First-principles data

| formula | symmetry | method | result |
|---|---|---|---|
| antiperovskite Sr3PbO | Pm-3m | r2SCAN+rVV10 | Im ε<sub>inter</sub> at ħω = 0.5 eV 8.5; Im ε<sub>inter</sub> at ħω = 0.75 eV 7.6; Im ε<sub>inter</sub> at ħω = 1 eV 8.1; Im ε<sub>inter</sub> at ħω = 1.25 eV 8.6; Im ε<sub>inter</sub> at ħω = 1.5 eV 8.9; Im ε<sub>inter</sub> at ħω = 2 eV 9.0 |
| Ca4BiAsN | Cmcm | r2SCAN+rVV10 | Im ε<sub>inter</sub> at ħω = 0.5 eV 20; Im ε<sub>inter</sub> at ħω = 0.75 eV 11; Im ε<sub>inter</sub> at ħω = 1 eV 10; Im ε<sub>inter</sub> at ħω = 1.25 eV 5.6; Im ε<sub>inter</sub> at ħω = 1.5 eV 3.7; Im ε<sub>inter</sub> at ħω = 2 eV 0.18 |
| As2 Bi1 Ca2 | P4/mbm | r2SCAN+rVV10 | Im ε<sub>inter</sub> at ħω = 3 eV 9.4; Im ε<sub>inter</sub> at ħω = 5 eV 8.6 |
| Cu4 Pd1 Sc1 | F-43m | DFT-r2SCAN | Im ε<sub>inter</sub> at ħω = 0.5 eV 86; Im ε<sub>inter</sub> at ħω = 0.75 eV 64; Im ε<sub>inter</sub> at ħω = 1 eV 32; Im ε<sub>inter</sub> at ħω = 1.25 eV 16; Im ε<sub>inter</sub> at ħω = 1.5 eV 10; Im ε<sub>inter</sub> at ħω = 2 eV 17 |